Calculated properties

Within SOGGA, a neutral Pd vacancy (site 4 of 4) in Ta2Pd9Ga [P4/mmm] (24-atom cell, from the pure elements) (remark: doubtful: it includes the strain energy of another functional's geometry) is found to have an E_form of 2.4 eV.

The (100) surface of MgLaZnIn2 [I-4m2] (9.0 Å film) was studied in HISS, where its mean density of states in a window of roughly ±0.2 eV centred on EF equals 0.520 states/eV per atom.

The point defect Va_{N}^0 in RbVN2 (rubidium vanadium nitride) [No. 227] (32-atom supercell, elemental reference states) was studied in r2SCAN+D3(BJ), where its E_form equals 2.9 eV.

Ru substituting for Cu in stannite Cu2HgSnSe4 [I-42m] (1 in 8) was studied in PBEsol, where its substitutional energy equals 1.9 eV.

InSbSe3(100) [No. 62] (t_film = 5.0 Å) was studied in PBEsol, where its mean nearest-neighbour distance equals 2.662 Å, its film thickness measured between the outermost atomic centers equals 3.464 Å and its minimum distance between any two atoms equals 2.586 Å.

Within r2SCAN+SOC, Bi substituting for Sb in Al2AsSb [R-3m] (1 in 13) (remark: doubtful: it includes the strain energy of another functional's geometry) is found to have a substitutional energy of 0.4 eV.

Within PBEsol, SrPtGa intermetallic [No. 187] is found to have a mean density of states in a window of roughly ±0.2 eV centred on EF of 0.568 states/eV per atom, a mean Fermi velocity ⟨vF⟩ of 5.787 10⁵ m/s, a Hill shear modulus of 19.32 GPa, a modulus of elasticity (Hill average) of 52.90 GPa, an elastic modulus C11 of 126.2 GPa and an elastic modulus C12 of 100.0 GPa.

Ta3Nb3Ga2N2 (tantalum niobium gallium nitride) [No. 8] was studied in PET-OMat-S (machine-learned potential), where its formation energy per atom equals -0.7 eV/atom.